{"compound": "AlN", "system": "Ca–H complex (Ca(Al)–H(i)), charge -1, spin 1/2, about Cs symmetry, nucleus: Al with 4 N at 1.88 to 1.90 Å, 4.02 Å from the atom with the most spin", "method": "PBEsol on HSE06 geometries", "remark": "this charge is never the stable one", "aluminum-27 nuclear quadrupole coupling eQV_zz/h [MHz]": 1.95, "atomic spin population (Voronoi partitioning) [electrons]": 0.010}